Computed values

When Pd on Si's site in 4H-SiC [P63mc] (4H polytype, hexagonal (h) Si site, charge -1, 3 unpaired electrons, no free-carrier scattering, 1e20 defects/cm³) is calculated with PBEsol (partly with r²SCAN force constants) + T-matrix and Boltzmann transport (remark: the same calculation in r2SCAN missed its lab check on dopants that give free carriers; the defect's scattering is probably a little low; leaves out scattering by the defect's spin or reorientation; from a small supercell, whose images affect the defect strongly), the average rate of phonon scattering by defects at 2 THz is 1.5 ns⁻¹, the average rate of phonon scattering by defects at 3 THz is 32 ns⁻¹, the average rate of phonon scattering by defects at 4 THz is 600 ns⁻¹, the average rate of phonon scattering by defects at 6 THz is 54 ns⁻¹, the average rate of phonon scattering by defects at 8 THz is 90 ns⁻¹ and the average rate of phonon scattering by defects at 12 THz is 100 ns⁻¹.
When a P-on-As substitution (P_As) in cubic boron arsenide (neutral, defect concentration 1 × 10²⁰ cm⁻³) is calculated with r²SCAN + T-matrix and Boltzmann transport (remark: this method missed its lab check), the average rate of phonon scattering by defects at 1.5 THz is 0.075 ns⁻¹, the average rate of phonon scattering by defects at 2 THz is 0.24 ns⁻¹, the average rate of phonon scattering by defects at 3 THz is 1.2 ns⁻¹, the average rate of phonon scattering by defects at 4 THz is 5.0 ns⁻¹, the average rate of phonon scattering by defects at 6 THz is 34 ns⁻¹ and the average rate of phonon scattering by defects at 8 THz is 52 ns⁻¹.
We ran r²SCAN + T-matrix and Boltzmann transport on H in an interstitial position (Hᵢ) in gallium phosphide (q = +1, n_def = 1 × 10²⁰ cm⁻³, no scattering by free carriers) (remark: this method missed its lab check on dopants that give free carriers; the defect's scattering is probably a little low; rough, as an atom is too loosely held to be harmonic) and found that its average rate of phonon scattering by defects at 0.5 THz is 0.049 ns⁻¹, its average rate of phonon scattering by defects at 1 THz is 1.2 ns⁻¹, its average rate of phonon scattering by defects at 1.5 THz is 15 ns⁻¹, its average rate of phonon scattering by defects at 2 THz is 150 ns⁻¹ and its average rate of phonon scattering by defects at 3 THz is 47 ns⁻¹.
When a substitutional Mg impurity (Mg_Si) in silicon (q = -2, n_def = 1 × 10²⁰ cm⁻³, no scattering by free carriers) is calculated with HSE06 (partly with r²SCAN force constants) + T-matrix and Boltzmann transport (remark: the same calculation in r2SCAN missed its lab check on dopants that give free carriers), the average rate of phonon scattering by defects at 1 THz is 0.18 ns⁻¹, the average rate of phonon scattering by defects at 1.5 THz is 0.98 ns⁻¹, the average rate of phonon scattering by defects at 2 THz is 3.7 ns⁻¹, the average rate of phonon scattering by defects at 3 THz is 190 ns⁻¹, the average rate of phonon scattering by defects at 4 THz is 200 ns⁻¹ and the average rate of phonon scattering by defects at 6 THz is 110 ns⁻¹.
When a Mn-on-Ga substitution (Mn_Ga) in gallium arsenide (charge state -1, 5 unpaired electrons, free-carrier scattering neglected, defect concentration 1 × 10²⁰ cm⁻³) is calculated with r²SCAN + T-matrix and Boltzmann transport (remark: this method missed its lab check on dopants that give free carriers; the defect's scattering is probably a little low; leaves out scattering by the defect's spin or reorientation), the average rate of phonon scattering by defects at 0.5 THz is 0.023 ns⁻¹, the average rate of phonon scattering by defects at 1 THz is 0.45 ns⁻¹, the average rate of phonon scattering by defects at 1.5 THz is 4.5 ns⁻¹, the average rate of phonon scattering by defects at 2 THz is 32 ns⁻¹, the average rate of phonon scattering by defects at 3 THz is 26 ns⁻¹ and the average rate of phonon scattering by defects at 4 THz is 2.5 ns⁻¹.
We ran r²SCAN + T-matrix and Boltzmann transport on an As-on-Zn substitution (As_Zn) in indium gallium zinc oxide [R3m, rhombohedral] (ordered model, q = +3, n_def = 1×10²⁰ cm⁻³, without phonon-carrier scattering) (remark: this method missed its lab check on dopants that give free carriers; the defect's scattering is probably a little low; the real, disordered material conducts heat much less well) and found that its average rate of phonon scattering by defects at 0.5 THz is 0.16 ns⁻¹, its average rate of phonon scattering by defects at 1 THz is 3.2 ns⁻¹, its average rate of phonon scattering by defects at 1.5 THz is 27 ns⁻¹, its average rate of phonon scattering by defects at 2 THz is 140 ns⁻¹, its average rate of phonon scattering by defects at 3 THz is 88 ns⁻¹ and its average rate of phonon scattering by defects at 4 THz is 120 ns⁻¹.
When Fe on Ga's site in wurtzite GaN [P63mc] (neutral, 5 unpaired electrons, 1e20 defects/cm³) is calculated with r²SCAN + T-matrix and Boltzmann transport (remark: this method missed its lab check; leaves out scattering by the defect's spin or reorientation), the average rate of phonon scattering by defects at 1 THz is 0.013 ns⁻¹, the average rate of phonon scattering by defects at 1.5 THz is 0.064 ns⁻¹, the average rate of phonon scattering by defects at 2 THz is 0.19 ns⁻¹, the average rate of phonon scattering by defects at 3 THz is 0.85 ns⁻¹, the average rate of phonon scattering by defects at 4 THz is 2.5 ns⁻¹ and the average rate of phonon scattering by defects at 6 THz is 6.4 ns⁻¹.
We ran r²SCAN + T-matrix and Boltzmann transport on Be on In's site in zinc-blende InAs [F-43m] (charge -1, no free-carrier scattering, 1e20 defects/cm³) (remark: this method missed its lab check on dopants that give free carriers; the defect's scattering is probably a little low; the host's gap nearly or wholly closes in this functional) and found that its average rate of phonon scattering by defects at 0.5 THz is 0.081 ns⁻¹, its average rate of phonon scattering by defects at 1 THz is 2.1 ns⁻¹, its average rate of phonon scattering by defects at 1.5 THz is 23 ns⁻¹ and its average rate of phonon scattering by defects at 2 THz is 68 ns⁻¹.
When interstitial Li in zinc-blende BP [F-43m] (charge +1, no free-carrier scattering, 1e20 defects/cm³) is calculated with HSE06 (partly with r²SCAN force constants) + T-matrix and Boltzmann transport (remark: the same calculation in r2SCAN missed its lab check on dopants that give free carriers), the average rate of phonon scattering by defects at 1.5 THz is 0.0073 ns⁻¹, the average rate of phonon scattering by defects at 2 THz is 0.023 ns⁻¹, the average rate of phonon scattering by defects at 3 THz is 0.13 ns⁻¹, the average rate of phonon scattering by defects at 4 THz is 0.44 ns⁻¹, the average rate of phonon scattering by defects at 6 THz is 3.7 ns⁻¹ and the average rate of phonon scattering by defects at 8 THz is 27 ns⁻¹.
We ran HSE06 (partly with r²SCAN force constants) + T-matrix and Boltzmann transport on Mg on Be's site in wurtzite BeO [P63mc] (charge -2, no free-carrier scattering, 1e20 defects/cm³) (remark: the same calculation in r2SCAN missed its lab check on dopants that give free carriers; the defect's scattering is probably a little low) and found that its average rate of phonon scattering by defects at 3 THz is 120 ns⁻¹, its average rate of phonon scattering by defects at 4 THz is 420 ns⁻¹, its average rate of phonon scattering by defects at 6 THz is 160 ns⁻¹, its average rate of phonon scattering by defects at 8 THz is 290 ns⁻¹, its average rate of phonon scattering by defects at 12 THz is 230 ns⁻¹ and its average rate of phonon scattering by defects at 16 THz is 250 ns⁻¹.
When a P-on-Al substitution (P_Al) in aluminum nitride (q = +2, n_def = 1 × 10²⁰ cm⁻³, no scattering by free carriers) is calculated with r²SCAN + T-matrix and Boltzmann transport (remark: this method missed its lab check on dopants that give free carriers; the defect's scattering is probably a little low), the average rate of phonon scattering by defects at 2 THz is 0.044 ns⁻¹, the average rate of phonon scattering by defects at 3 THz is 0.30 ns⁻¹, the average rate of phonon scattering by defects at 4 THz is 1.2 ns⁻¹, the average rate of phonon scattering by defects at 6 THz is 10 ns⁻¹, the average rate of phonon scattering by defects at 8 THz is 53 ns⁻¹ and the average rate of phonon scattering by defects at 12 THz is 65 ns⁻¹.
We ran r²SCAN + T-matrix and Boltzmann transport on interstitial Fe in MgO [Fm-3m] (charge +2, 4 unpaired electrons, no free-carrier scattering, 1e20 defects/cm³) (remark: this method missed its lab check on dopants that give free carriers; the defect's scattering is probably a little low; leaves out scattering by the defect's spin or reorientation; rough, as an atom is too loosely held to be harmonic) and found that its average rate of phonon scattering by defects at 2 THz is 170 ns⁻¹, its average rate of phonon scattering by defects at 3 THz is 170 ns⁻¹, its average rate of phonon scattering by defects at 4 THz is 270 ns⁻¹, its average rate of phonon scattering by defects at 6 THz is 240 ns⁻¹, its average rate of phonon scattering by defects at 8 THz is 240 ns⁻¹ and its average rate of phonon scattering by defects at 12 THz is 290 ns⁻¹.
When a P-on-B substitution (P_B) in boron nitride [F4̄3m, cubic] (q = +2, n_def = 1 × 10²⁰ cm⁻³, no scattering by free carriers) is calculated with HSE06 (partly with r²SCAN force constants) + T-matrix and Boltzmann transport (remark: the same calculation in r2SCAN missed its lab check on dopants that give free carriers; the defect's scattering is probably a little low), the average rate of phonon scattering by defects at 3 THz is 0.068 ns⁻¹, the average rate of phonon scattering by defects at 4 THz is 0.23 ns⁻¹, the average rate of phonon scattering by defects at 6 THz is 1.5 ns⁻¹, the average rate of phonon scattering by defects at 8 THz is 6.4 ns⁻¹, the average rate of phonon scattering by defects at 12 THz is 96 ns⁻¹ and the average rate of phonon scattering by defects at 16 THz is 91 ns⁻¹.
We ran r²SCAN + T-matrix and Boltzmann transport on Cu on Al's site in AlSb [F-43m] (charge -2, no free-carrier scattering, 1e20 defects/cm³) (remark: this method missed its lab check on dopants that give free carriers; the defect's scattering is probably a little low) and found that its average rate of phonon scattering by defects at 0.5 THz is 0.022 ns⁻¹, its average rate of phonon scattering by defects at 1 THz is 0.60 ns⁻¹, its average rate of phonon scattering by defects at 1.5 THz is 14 ns⁻¹, its average rate of phonon scattering by defects at 2 THz is 42 ns⁻¹ and its average rate of phonon scattering by defects at 3 THz is 36 ns⁻¹.
When a Co-on-Al substitution (Co_Al) in zincblende aluminum phosphide (charge state -1, 3 unpaired electrons, free-carrier scattering neglected, defect concentration 1 × 10²⁰ cm⁻³) is calculated with PBEsol (partly with r²SCAN force constants) + T-matrix and Boltzmann transport (remark: the same calculation in r2SCAN missed its lab check on dopants that give free carriers; the defect's scattering is probably a little low; leaves out scattering by the defect's spin or reorientation), the average rate of phonon scattering by defects at 1 THz is 0.079 ns⁻¹, the average rate of phonon scattering by defects at 1.5 THz is 0.49 ns⁻¹, the average rate of phonon scattering by defects at 2 THz is 2.0 ns⁻¹, the average rate of phonon scattering by defects at 3 THz is 22 ns⁻¹, the average rate of phonon scattering by defects at 4 THz is 42 ns⁻¹ and the average rate of phonon scattering by defects at 6 THz is 43 ns⁻¹.
When a K-on-In substitution (K_In) in c-indium oxide (In site with S₆ symmetry, charge state -2, free-carrier scattering neglected, defect concentration 1 × 10²⁰ cm⁻³) is calculated with r²SCAN + T-matrix and Boltzmann transport (remark: this method missed its lab check on dopants that give free carriers; the defect's scattering is probably a little low; rough, as an atom is too loosely held to be harmonic), the average rate of phonon scattering by defects at 0.5 THz is 0.040 ns⁻¹, the average rate of phonon scattering by defects at 1 THz is 0.54 ns⁻¹, the average rate of phonon scattering by defects at 1.5 THz is 2.8 ns⁻¹, the average rate of phonon scattering by defects at 2 THz is 48 ns⁻¹, the average rate of phonon scattering by defects at 3 THz is 44 ns⁻¹ and the average rate of phonon scattering by defects at 4 THz is 36 ns⁻¹.
When a substitutional Zr impurity (Zr_Ge) in germanium (neutral charge state, relaxed off-site Zr, defect density 1e20 cm^-3) is calculated with PBEsol (partly with r²SCAN force constants) + T-matrix and Boltzmann transport (remark: the same calculation in r2SCAN missed its lab check; from a small supercell, whose images affect the defect strongly; the host's gap nearly or wholly closes in this functional), the average rate of phonon scattering by defects at 0.5 THz is 0.19 ns⁻¹, the average rate of phonon scattering by defects at 1 THz is 4.2 ns⁻¹, the average rate of phonon scattering by defects at 1.5 THz is 84 ns⁻¹, the average rate of phonon scattering by defects at 2 THz is 110 ns⁻¹, the average rate of phonon scattering by defects at 3 THz is 74 ns⁻¹ and the average rate of phonon scattering by defects at 4 THz is 83 ns⁻¹.
When a Mo-on-Sn substitution (Mo_Sn) in cassiterite (tin dioxide) (q = +2, n_def = 1 × 10²⁰ cm⁻³, no scattering by free carriers) is calculated with PBEsol (partly with r²SCAN force constants) + T-matrix and Boltzmann transport (remark: the same calculation in r2SCAN missed its lab check on dopants that give free carriers; the defect's scattering is probably a little low; the change in the bonds probably reaches beyond the atoms calculated), the average rate of phonon scattering by defects at 1.5 THz is 2.6 ns⁻¹, the average rate of phonon scattering by defects at 2 THz is 80 ns⁻¹, the average rate of phonon scattering by defects at 3 THz is 69 ns⁻¹, the average rate of phonon scattering by defects at 4 THz is 65 ns⁻¹, the average rate of phonon scattering by defects at 6 THz is 81 ns⁻¹ and the average rate of phonon scattering by defects at 8 THz is 160 ns⁻¹.
We ran r²SCAN + T-matrix and Boltzmann transport on a Nb-on-In substitution (Nb_In) in indium phosphide (charge q = 0, 2S = 2, n_def = 1×10²⁰ cm⁻³) (remark: this method missed its lab check; leaves out scattering by the defect's spin or reorientation) and found that its average rate of phonon scattering by defects at 0.5 THz is 0.017 ns⁻¹, its average rate of phonon scattering by defects at 1 THz is 0.41 ns⁻¹, its average rate of phonon scattering by defects at 1.5 THz is 4.1 ns⁻¹, its average rate of phonon scattering by defects at 2 THz is 23 ns⁻¹ and its average rate of phonon scattering by defects at 3 THz is 40 ns⁻¹.
When a C-on-O substitution (C_O) in monoclinic hafnium oxide [P2₁/c, monoclinic] (O_3c site, defect charge -2, N_def = 1×10²⁰ cm⁻³, scattering by carriers omitted) is calculated with r²SCAN + T-matrix and Boltzmann transport (remark: this method missed its lab check on dopants that give free carriers; the defect's scattering is probably a little low; the host's anharmonic force constants fit less well than usual), the average rate of phonon scattering by defects at 1.5 THz is 3.0 ns⁻¹, the average rate of phonon scattering by defects at 2 THz is 14 ns⁻¹, the average rate of phonon scattering by defects at 3 THz is 63 ns⁻¹, the average rate of phonon scattering by defects at 4 THz is 53 ns⁻¹, the average rate of phonon scattering by defects at 6 THz is 64 ns⁻¹ and the average rate of phonon scattering by defects at 8 THz is 93 ns⁻¹.
We ran HSE06 (partly with r²SCAN force constants) + T-matrix and Boltzmann transport on a Cd-on-Zn substitution (Cd_Zn) in zinc telluride (neutral, defect concentration 1 × 10²⁰ cm⁻³) (remark: the same calculation in r2SCAN missed its lab check; a lower structure may have been missed; this charge state may not be the stable one) and found that its average rate of phonon scattering by defects at 0.5 THz is 0.031 ns⁻¹, its average rate of phonon scattering by defects at 1 THz is 2.3 ns⁻¹, its average rate of phonon scattering by defects at 1.5 THz is 40 ns⁻¹ and its average rate of phonon scattering by defects at 2 THz is 17 ns⁻¹.
When N on O's site in alpha-Ga2O3 [R-3c] (charge -1, no free-carrier scattering, 1e20 defects/cm³) is calculated with PBEsol (partly with r²SCAN force constants) + T-matrix and Boltzmann transport (remark: the same calculation in r2SCAN missed its lab check on dopants that give free carriers; the defect's scattering is probably a little low), the average rate of phonon scattering by defects at 1.5 THz is 0.11 ns⁻¹, the average rate of phonon scattering by defects at 2 THz is 0.47 ns⁻¹, the average rate of phonon scattering by defects at 3 THz is 6.3 ns⁻¹, the average rate of phonon scattering by defects at 4 THz is 29 ns⁻¹, the average rate of phonon scattering by defects at 6 THz is 18 ns⁻¹ and the average rate of phonon scattering by defects at 8 THz is 56 ns⁻¹.
When a Sb-on-Si substitution (Sb_Si) in β-silicon nitride (q = +1, n_def = 1 × 10²⁰ cm⁻³, no scattering by free carriers) is calculated with HSE06 (partly with r²SCAN force constants) + T-matrix and Boltzmann transport (remark: the same calculation in r2SCAN missed its lab check on dopants that give free carriers; the defect's scattering is probably a little low; this method makes the pure crystal's conductivity far too high), the average rate of phonon scattering by defects at 2 THz is 2.9 ns⁻¹, the average rate of phonon scattering by defects at 3 THz is 49 ns⁻¹, the average rate of phonon scattering by defects at 4 THz is 270 ns⁻¹, the average rate of phonon scattering by defects at 6 THz is 140 ns⁻¹, the average rate of phonon scattering by defects at 8 THz is 120 ns⁻¹ and the average rate of phonon scattering by defects at 12 THz is 120 ns⁻¹.
We ran HSE06 (partly with r²SCAN force constants) + T-matrix and Boltzmann transport on a Ta-on-Al substitution (Ta_Al) in aluminum arsenide (charge q = 0, 2S = 2, n_def = 1×10²⁰ cm⁻³) (remark: the same calculation in r2SCAN missed its lab check; leaves out scattering by the defect's spin or reorientation) and found that its average rate of phonon scattering by defects at 0.5 THz is 0.089 ns⁻¹, its average rate of phonon scattering by defects at 1 THz is 2.3 ns⁻¹, its average rate of phonon scattering by defects at 1.5 THz is 49 ns⁻¹, its average rate of phonon scattering by defects at 2 THz is 190 ns⁻¹, its average rate of phonon scattering by defects at 3 THz is 67 ns⁻¹ and its average rate of phonon scattering by defects at 4 THz is 54 ns⁻¹.
When an As-on-O substitution (As_O) in zinc oxide (q = -1, n_def = 1 × 10²⁰ cm⁻³, no scattering by free carriers) is calculated with HSE06 (partly with r²SCAN force constants) + T-matrix and Boltzmann transport (remark: the same calculation in r2SCAN missed its lab check on dopants that give free carriers; the defect's scattering is probably a little low), the average rate of phonon scattering by defects at 1.5 THz is 15 ns⁻¹, the average rate of phonon scattering by defects at 2 THz is 140 ns⁻¹, the average rate of phonon scattering by defects at 3 THz is 58 ns⁻¹ and the average rate of phonon scattering by defects at 4 THz is 69 ns⁻¹.
We ran r²SCAN + T-matrix and Boltzmann transport on a Sb-on-In substitution (Sb_In) in indium nitride (q = +2, n_def = 1 × 10²⁰ cm⁻³, no scattering by free carriers) (remark: this method missed its lab check on dopants that give free carriers; the defect's scattering is probably a little low) and found that its average rate of phonon scattering by defects at 0.5 THz is 0.0070 ns⁻¹, its average rate of phonon scattering by defects at 1 THz is 0.12 ns⁻¹, its average rate of phonon scattering by defects at 1.5 THz is 0.60 ns⁻¹, its average rate of phonon scattering by defects at 2 THz is 2.2 ns⁻¹, its average rate of phonon scattering by defects at 3 THz is 19 ns⁻¹ and its average rate of phonon scattering by defects at 4 THz is 24 ns⁻¹.
We ran PBEsol (partly with r²SCAN force constants) + T-matrix and Boltzmann transport on an Ir-on-Al substitution (Ir_Al) in α-alumina [R3̄c, rhombohedral] (neutral, defect concentration 1 × 10²⁰ cm⁻³) (remark: the same calculation in r2SCAN missed its lab check) and found that its average rate of phonon scattering by defects at 2 THz is 4.7 ns⁻¹, its average rate of phonon scattering by defects at 3 THz is 42 ns⁻¹, its average rate of phonon scattering by defects at 4 THz is 270 ns⁻¹, its average rate of phonon scattering by defects at 6 THz is 180 ns⁻¹, its average rate of phonon scattering by defects at 8 THz is 110 ns⁻¹ and its average rate of phonon scattering by defects at 12 THz is 100 ns⁻¹.
We ran HSE06 (partly with r²SCAN force constants) + T-matrix and Boltzmann transport on a substitutional Ga impurity (Ga_C) in cubic diamond (carbon) (q = -1, n_def = 1 × 10²⁰ cm⁻³, no scattering by free carriers) (remark: the same calculation in r2SCAN missed its lab check on dopants that give free carriers) and found that its average rate of phonon scattering by defects at 4 THz is 1.6 ns⁻¹, its average rate of phonon scattering by defects at 6 THz is 19 ns⁻¹, its average rate of phonon scattering by defects at 8 THz is 510 ns⁻¹, its average rate of phonon scattering by defects at 12 THz is 95 ns⁻¹, its average rate of phonon scattering by defects at 16 THz is 98 ns⁻¹ and its average rate of phonon scattering by defects at 24 THz is 100 ns⁻¹.